Calculated properties

r2SCAN+rVV10 predicts that CpH adsorbed on α-cristobalite SiO2(101) with 4.9 single silanols per nm² (coverage 0.61 per nm², intact) (remark: this method missed its lab check) has an energy of adsorption, negative when adsorption is favorable of -0.55 eV.

rev-vdW-DF2//r2SCAN+rVV10 predicts that adsorbed HF on an isolated S-deficient MoS2 monolayer, one out of every 16 upper-face S atoms being absent (molecularly adsorbed at 0.72 per nm²) (remark: not checked against measurements) has an energy of adsorption, negative when adsorption is favorable of -0.19 eV.